Q: What does r2SCAN+rVV10 give for a self-trapped hole in BaSb2Se4 (space group P21/c) (remark: no self-trapped carrier was found)?
A: The trapping energy is 0.00 eV.

Q: What does r2SCAN+rVV10 give for the (0001) facet of hexagonal GST124 (terminated by Te over Sb, from the bulk band edges)?
A: The ionization potential is 4.57 eV.

Task: estimate the HSE06 result for the (110) facet of K2NaNiF6 (space group No. 139) (terminated by F over 2 K, from the bulk band edges).
Answer: ionization potential 7.35 eV

Q: What does HSE06 give for the (130) facet of Bi3GaO6 (space group No. 36) (terminated by O over Bi2O, from the bulk band edges)?
A: The ionization potential is 6.03 eV.

Task: estimate the HSE06 result for the (001) facet of silica (SiO2) (space group No. 2) (terminated by O over Si, from the bulk band edges).
Answer: ionization potential 11.55 eV
Measurements on SiO2 (amorphous) find an ionisation energy of 9.4 eV.

Task: estimate the r2SCAN+rVV10 with HSE06 band edges result for Cl on the F site (Cl_F) in tritin octafluoride (Sn3F8) (space group No. 14) (4e (0.31, 0.04, 0.14)) (remark: further charges may be stable).
Answer: zero phonon line (electron capture at charge +1) 3.21 eV, relaxation energy (electron capture at charge +1) 1.27 eV, mean phonon energy (electron capture at charge +1) 48 meV, lower bound on the Huang Rhys factor (electron capture at charge +1) 26.6, classical barrier to nonradiative capture (electron capture at charge +1) 0.74 eV and emission peak if radiative (electron capture at charge +1) 1.94 eV

Q: What does r2SCAN+rVV10 give for zirconium triiodide (ZrI3) (space group No. 193)?
A: The nearest neighbours (Zr–I) is 2.91 Å.

Task: estimate the r2SCAN with HSE06 band edges result for N on the O site (N_O) in zinc silicate-II.
Answer: emission width at 300 K (hole capture at charge -1) 0.68 eV